DFT results

monoclinic Sn6AlBiO16 (space group C2/m, #12) was studied in r2SCAN, where its mean atomic volume equals 11.9 A^3/atom. The neutral Va_O defect in trigonal CdPbTeO6 (space group P-31c, #163) was studied in r2SCAN, where its M_tot(with vacancy) − M_tot(pristine) equals 0.00 μ_B. Within r2SCAN, Ba2YAlO5 (space group P21/m) is found to have a shear modulus μ of 54 GPa and a Young's modulus of 132 GPa. LaPdGe (space group P63/mmc) was studied in r2SCAN, where its mean atomic volume equals 23.2 A^3/atom. a tetragonal Os4TaZrSc2(112) slab (space group P4/mmm, #123) was studied in r2SCAN, where its surface formation energy equals 2.77 J/m^2. HfSi2N4 (space group R-3m) was studied in r2SCAN, where its ρ equals 6.17 g/cm³ and its E_coh equals 6.24 eV/atom. Within the study of a defect in DD-RSH-CAM (on r²SCAN+rVV10's structures), the Va_I defect in monoclinic Cd3AsI2Br (space group Pm, #6) is found to have an acceptor charge transition level (CTL) of the defect above E_V in DD-RSH-CAM of 1.44 eV, a DD-RSH-CAM depth of the deepest anion vacancy defect level, measured from the nearer of the VBM and CBM of 1.09 eV and an E_C − E_D (DD-RSH-CAM) of 1.09 eV. The N_O defect in monoclinic TaBiBa2O6 was studied in the study of a defect (r²SCAN, against HSE06's band edges), where its mid-gap defect formation energy in the most favourable chemical-potential limit equals 2.45 eV. The (010) surface of ReCo3Ge5Te3 (space group Pc) (no spin) was studied in r2SCAN, where its surface formation energy equals 0.93 J/m^2. tetragonal AlBa3HO4 (space group I4/mcm, #140) was studied in HSE06, where its computed VBM–CBM gap equals 5.10 eV. Mn5FeGe3 (space group P63/mcm) was studied in r2SCAN, where its E_surf for the lowest-energy termination of the most easily formed face equals 1.07 J/m^2 and its electron work function for the energetically most favorable surface orientation and termination equals 4.39 eV. a hexagonal AuTaTiN(10-11) slab (space group P63mc, #186) was studied in r2SCAN, where its surface formation energy equals 1.92 J/m^2. orthorhombic Hg2AgBS4 (space group Pmn21, #31) was studied in a search for surface states (r²SCAN) (remark: may differ on a face or cut of like energy), where its computed extension of empty surface states into the gap from the conduction band edge equals 0.00 eV, its computed band gap narrowing due to occupied surface states equals 0.00 eV and its computed energy range of the band gap covered by surface states equals 0.00 eV. monoclinic ZnCs4Te5 (space group C2/c, #15) was studied in r²SCAN+rVV10, where its ρ equals 4.87 g/cm³, its energy above the convex hull of competing phases equals 24 meV/atom and its E_coh equals 2.71 eV/atom. monoclinic Hf4Sc2LiNaS12 (space group C2/m, #12) was studied in r2SCAN, where its mean atomic volume equals 22.8 A^3/atom. The Li_Be defect in alpha-BeCl2 (space group Ibam, #72) was studied in the study of a defect (r²SCAN+rVV10, against HSE06's band edges, with one trapped carrier's self-interaction removed), where its mid-gap defect formation energy in the most favourable chemical-potential limit equals 0.18 eV. Within r2SCAN, the (132) surface of Sc4WRu5 (space group P4/m) is found to have a surface formation energy of 2.45 J/m^2. Within r²SCAN+rVV10, rhombohedral Sn10HgAs30 (space group R-3m, #166) is found to have a shear modulus μ of 21 GPa and a Young's modulus of 54 GPa. Within r2SCAN, an orthorhombic In4Mg3(010) slab (space group Cmmm, #65) (slab: large) is found to have a r²SCAN adsorption energy of Cl of -0.84 eV. rhombohedral In3Pt4Ge4 (space group R-3m, #166) was studied in LDA, where its ρ equals 11.48 g/cm³, its energy above the convex hull of competing phases equals 94 meV/atom and its density of states at the Fermi level equals 0.30 per eV per atom. Within r2SCAN, orthorhombic Nb3PdKO9 (space group Pnc2, #30) is found to have a formation energy of -2.50 eV/atom. Within r2SCAN, orthorhombic ScAsO3 (space group Pnma, #62) is found to have a formation energy of -2.49 eV/atom. Within r2SCAN, Y3Ni2Si2I (space group P63/mmc) is found to have a computed VBM–CBM gap of 0.00 eV. Within r2SCAN, orthorhombic BeBaHF3 (space group Pnma, #62) is found to have a ρ of 4.17 g/cm³, an energy above the convex hull of competing phases of 25 meV/atom and an E_coh of 4.85 eV/atom.